Simulation summary

compound  symmetry  system  method  remark  result
wurtzite GaN  -  Be_Ga–V_Ga, net spin 2 μB at charge -2 and 1 μB at charge -3  r2SCAN  the pair isn't bound at some charges; such energies were too low in their lab check  vertical optical emission energy, conduction band to defect, charge -2 before capture 0.23 eV; vertical electron photoionization energy of the defect in charge state -3 1.04 eV; vertical photoluminescence energy for hole capture at charge -3 1.32 eV; vertical optical ionization energy, hole to the valence band, initial charge state -2 2.14 eV
beta-Si3N4  P63/m  O on N's site next to interstitial O, on the N site with 3 Si neighbours at a mean 1.73 Å, net spin 1 μB at charge 0 and 0 μB at charge -1  DD-r²SCAN  such values missed their lab check  vertical optical emission energy, conduction band to defect, charge 0 before capture 3.62 eV; vertical optical ionization energy, hole to the valence band, initial charge state 0 3.33 eV
hexagonal La₂O₃  -  C_O, net spin 1 μB at charge +5 and 0 μB at charge +4, in a metastable form at charge +5  HISS  it has rearranged away from the named sites; one charge is never the lowest (negative U); an unsure charge correction; such values missed their lab check  vertical optical emission energy, conduction band to defect, charge +5 before capture 3.07 eV
C  Fd-3m  Ag on C's site, net spin 3 μB at charge 0 and 2 μB at charge -1  r2SCAN  the spin is unsure; such energies were too low in their lab check  vertical optical emission energy, conduction band to defect, charge 0 before capture 1.37 eV; vertical electron photoionization energy of the defect in charge state -1 1.60 eV; vertical photoluminescence energy for hole capture at charge -1 2.76 eV; vertical optical ionization energy, hole to the valence band, initial charge state 0 2.99 eV
h-BN  P6₃/mmc  B_N, net spin 1 μB at charge +1 and 0 μB at charge 0  DD-r²SCAN  such values missed their lab check  vertical optical emission energy, conduction band to defect, charge +1 before capture 4.05 eV; vertical electron photoionization energy of the defect in charge state 0 6.39 eV; vertical photoluminescence energy for hole capture at charge 0 0.35 eV; vertical optical ionization energy, hole to the valence band, initial charge state +1 2.69 eV
m-HfO₂  -  V_O–Hᵢ, on the O site with 4 Hf neighbours at a mean 2.20 Å, net spin 1 μB at charge 0 and 0 μB at charge -1, in a metastable form at charge 0  DD-r²SCAN  one charge is never the lowest (negative U); the host also self-traps holes; such values missed their lab check  vertical photoluminescence energy for hole capture at charge -1 3.68 eV; vertical optical ionization energy, hole to the valence band, initial charge state 0 6.55 eV
diamond cubic Si  Fd3̄m  Te_Si–Oᵢ, net spin 1 μB at charge +1 and 0 μB at charge 0  HISS  depends on the cell's size; such values missed their lab check  vertical optical emission energy, conduction band to defect, charge +1 before capture 0.08 eV; vertical electron photoionization energy of the defect in charge state 0 0.10 eV; vertical photoluminescence energy for hole capture at charge 0 1.32 eV; vertical optical ionization energy, hole to the valence band, initial charge state +1 1.34 eV
HfZrO4  Pc  Sc on Hf's site, net spin 1 μB at charge 0 and 0 μB at charge -1  DD-r²SCAN  the same atoms are lower as another defect; such values missed their lab check  vertical optical emission energy, conduction band to defect, charge 0 before capture 3.83 eV
monoclinic Ga₂O₃  -  Sn_Ga–V_O, on the Ga site with 6 O neighbours at a mean 2.00 Å and the O site with 4 Ga neighbours at a mean 2.01 Å, net spin 1 μB at charge +2 and 0 μB at charge +1, in a metastable form at charge +2 and +1  r2SCAN  one charge is never the lowest (negative U); the pair isn't bound at some charges; the host also self-traps holes; such energies were too low in their lab check  vertical photoluminescence energy for hole capture at charge +1 0.45 eV; vertical optical ionization energy, hole to the valence band, initial charge state +2 2.66 eV
tetragonal HfSiO₄  I4₁/amd  Mn_Hf, net spin 4 μB at charge +1 and 3 μB at charge 0  r2SCAN  the spin is unsure; such energies were too low in their lab check  vertical optical emission energy, conduction band to defect, charge +1 before capture 5.28 eV; vertical optical ionization energy, hole to the valence band, initial charge state +1 0.71 eV
zincblende GaP  -  Rh_Ga, net spin 1 μB at charge +1 and 0 μB at charge 0  HSE06  the spin is unsure; a lower electronic state was found; such energies were too low in their lab check  vertical optical emission energy, conduction band to defect, charge +1 before capture 1.49 eV; vertical electron photoionization energy of the defect in charge state 0 2.04 eV; vertical photoluminescence energy for hole capture at charge 0 0.22 eV; vertical optical ionization energy, hole to the valence band, initial charge state +1 0.77 eV
rutile GeO2  P42/mnm  Cr on Ge's site, net spin 2 μB at charge 0 and 3 μB at charge -1  HISS  such values missed their lab check  vertical optical emission energy, conduction band to defect, charge 0 before capture 2.38 eV; vertical electron photoionization energy of the defect in charge state -1 4.31 eV; vertical photoluminescence energy for hole capture at charge -1 0.73 eV; vertical optical ionization energy, hole to the valence band, initial charge state 0 2.66 eV